Simulation summary

## low-density amorphous structure of InGaZnO4 at 4.75 grams per cubic centimetre, Ga atom (bonded to 4 O; 2.94 Å from the defect) at an O vacancy (charge 0; the missing O was bonded to 1 In, 2 Ga and 1 Zn; nearest metals Ga at 1.6 Å, In at 2.1 Å, Ga at 2.2 Å, Zn at 2.5 Å and Ga at 2.9 Å)
HSE06 on r2SCAN geometries results
remark: such values missed their lab check; a learned potential made the glass
quadrupole coupling C_Q of ⁷¹Ga: -15.8 MHz

## amorphous In-Ga-Zn oxide (In:Ga:Zn = 4:2:3), Ga atom (bonded to 5 O; 3.92 Å from the defect) at an O vacancy holding two H (charge +2; as one H on metal and a hydroxyl; the missing O was bonded to 4 In; nearest metals In at 2.1 Å, In at 2.3 Å, In at 2.6 Å, In at 2.6 Å and In at 3.3 Å)
r2SCAN meta-GGA results
remark: such values missed their lab check; a learned potential made the glass
quadrupole coupling C_Q of ⁷¹Ga: -12.8 MHz
field-gradient asymmetry η: 0.55

## amorphous In-Ga-Zn oxide (In:Ga:Zn = 3:2:1), Ga atom (bonded to 5 O; 3.74 Å from the defect) at interstitial H (charge -1; as a hydroxyl; nearest metals Zn at 2.5 Å, Ga at 2.5 Å, In at 2.7 Å, In at 2.8 Å and Ga at 3.0 Å)
HSE06 on r2SCAN geometries results
remark: such values missed their lab check; a learned potential made the glass; metals trap two of the electrons, and in HSE06 such forms are almost never as stable as charge +1
quadrupole coupling C_Q of ⁷¹Ga: -12.9 MHz

## a-InGaO (In:Ga = 1:1), Ga atom (bonded to 4 O; 3.48 Å from the defect) at an O vacancy (charge 0; the missing O was bonded to 3 In; nearest metals In at 1.7 Å, In at 1.9 Å, In at 2.6 Å, Ga at 3.4 Å and Ga at 3.5 Å)
LAK on r2SCAN geometries results
remark: such values missed their lab check; a learned potential made the glass
quadrupole coupling C_Q of ⁷¹Ga: 25.1 MHz

## amorphous In-Ga-Zn oxide (In:Ga:Zn = 2:1:2), Ga atom (bonded to 4 O; 2.78 Å from the defect) at interstitial H (charge -1; as H on metal; nearest metals Zn at 1.6 Å, Zn at 1.7 Å, Ga at 2.8 Å, Zn at 3.3 Å and Ga at 3.3 Å)
HSE06 on r2SCAN geometries results
remark: such values missed their lab check; a learned potential made the glass; usually not the lowest form at this charge
quadrupole coupling C_Q of ⁷¹Ga: 11.9 MHz

## a-GaZnO (Ga:Zn = 2:1), Ga atom (bonded to 4 O; 3.41 Å from the defect) at an O vacancy holding one H (charge +1; as H on metal; the missing O was bonded to 2 Ga and 1 Zn; nearest metals Ga at 1.8 Å, Zn at 2.0 Å, Ga at 2.5 Å, Zn at 3.1 Å and Ga at 3.3 Å)
LAK on r2SCAN geometries results
remark: such values missed their lab check; a learned potential made the glass
quadrupole coupling C_Q of ⁷¹Ga: 22.2 MHz

## amorphous In-Ga-Zn oxide (In:Ga:Zn = 1:1:4), Ga atom (bonded to 4 O at 1.83 to 1.88 Å), defect-free, quenched sample 4
r2SCAN meta-GGA results
remark: such values missed their lab check; a learned potential made the glass
quadrupole coupling C_Q of ⁷¹Ga: -15.7 MHz
field-gradient asymmetry η: 0.39

## a-GaZnO (Ga:Zn = 1:1), Ga atom (bonded to 4 O; 3.96 Å from the defect) at interstitial H (charge +1; as a hydroxyl; nearest metals Ga at 2.4 Å, Ga at 2.4 Å, Ga at 2.9 Å, Ga at 3.1 Å and Ga at 3.7 Å)
r2SCAN meta-GGA results
remark: such values missed their lab check; a learned potential made the glass
quadrupole coupling C_Q of ⁷¹Ga: 13.5 MHz
field-gradient asymmetry η: 0.04

## amorphous In-Ga-Zn oxide (In:Ga:Zn = 2:2:1), Ga atom (bonded to 5 O; 3.71 Å from the defect) at interstitial H (charge +1; as a hydroxyl; nearest metals Ga at 2.3 Å, Ga at 2.5 Å, Zn at 2.6 Å, In at 2.7 Å and Zn at 3.2 Å)
HSE06 on r2SCAN geometries results
remark: such values missed their lab check; a learned potential made the glass
quadrupole coupling C_Q of ⁷¹Ga: 17.1 MHz

## amorphous In-Ga-Zn-O (In:Ga:Zn = 1:3:6), Ga atom (bonded to 4 O; 3.90 Å from the defect) at interstitial H (charge -1; as H on metal; nearest metals Zn at 1.7 Å, In at 1.8 Å, In at 2.7 Å, Zn at 3.3 Å and In at 3.4 Å)
HSE06 on r2SCAN geometries results
remark: such values missed their lab check; a learned potential made the glass; usually not the lowest form at this charge; the sign means little, as η is near 1
quadrupole coupling C_Q of ⁷¹Ga: -25.3 MHz

## a-GaZnO (Ga:Zn = 5:1), Ga atom (bonded to 4 O at 1.82 to 1.97 Å), defect-free quenched configuration #1
r2SCAN with semicore states results
remark: such values missed their lab check; a learned potential made the glass
quadrupole coupling C_Q of ⁷¹Ga: 23.1 MHz

## Ga2O3 in the amorphous phase, Ga atom (bonded to 4 O at 1.85 to 1.91 Å), defect-free quenched configuration #4
HSE06 on r2SCAN geometries results
remark: such values missed their lab check; a learned potential made the glass
quadrupole coupling C_Q of ⁷¹Ga: -9.7 MHz